Simulation summary

1. lanthanum technetium oxide La2Tc3O9 (space group #15): HSE06 calculated direct band gap 1.56 eV, mass per unit volume 6.52 g/cc, decomposition energy ΔEd (compound minus competing phases) 46 meV per atom
2. titanium ruthenium oxide Ti2RuO7 (space group #14): r²SCAN+rVV10 V/N 10.6 Å3/atom
3. barium magnesium vanadium fluoride BaMgVF6 (space group #149): r²SCAN+U formation energy -3.66 eV per atom
4. cobalt indium phosphide Co3In3P4 (space group #36): r²SCAN+rVV10 (remark: the magnetic order is undecided) largest site-resolved magnetic moment 0.22 μ_B, μ0M 0.03 T, absolute value of the spin polarization at EF 3 %, energetic preference for ferromagnetism over the lowest-lying alternative ordering 2 meV per magnetic atom
5. Hf2GeN4 (space group #122): PET-MAD, harmonic, on a structure that the potential relaxed and DFT didn't wavenumber of the lowest-lying q = 0 optical phonon computed with an ML potential (negative for an unstable mode) 89 cm^-1, ω_max(Γ) (MLIP, no LO-TO splitting) 814 cm^-1, lowest vibrational wavenumber among modes that double the unit cell (machine-learned force field, negative when imaginary) 72 cm^-1, MLIP minimum phonon frequency ω_min (negative if imaginary, otherwise 0) 0 cm^-1, upper limit of the phonon spectrum predicted by an ML potential 862 cm^-1, average phonon frequency from a machine-learning interatomic potential 399 cm^-1
6. double perovskite NaLa2RuO6: r²SCAN mass per unit volume 6.20 g/cc, decomposition energy ΔEd (compound minus competing phases) -39 meV per atom, cohesive energy (E_coh) 5.87 eV per atom
7. CuMgFeRuO6 (space group #1): r²SCAN formation energy -1.51 eV per atom
8. lanthanum zirconium oxide LaZrO2 (space group #143): r²SCAN V/N 16.7 Å3/atom
9. titanium tin antimonide TiSn3Sb5 (space group #17), spin-restricted: r²SCAN+rVV10 formation energy -0.01 eV per atom
10. B2SO6 (space group #72): HSE06 formation energy -1.86 eV per atom
11. aluminum niobium molybdenum oxide AlNbMoO7 (space group #12): r²SCAN+rVV10 V/N 12.9 Å3/atom
12. Pr3Ru2O8 (space group P4/mmm): HSE06 (remark: 4f levels left out) calculated direct band gap 1.02 eV
13. Cu3FeGa2Rh2O9 (space group #187): r²SCAN+U+rVV10 net magnetization per magnetic atom after relaxation of the spin directions 0.00 μ_B
14. In (space group Cmcm), no spin: r²SCAN formation energy -0.01 eV per atom
15. cerium scandium cadmium hydride CeScCdH7 (space group #6): r²SCAN+rVV10 V/N 10.2 Å3/atom
16. copper tin oxide Cu2SnO5 (space group #14): r²SCAN+rVV10 (remark: the magnetic order is undecided) largest site-resolved magnetic moment 0.12 μ_B, μ0M 0.05 T, absolute value of the spin polarization at EF 8 %, energetic preference for ferromagnetism over the lowest-lying alternative ordering 2 meV per magnetic atom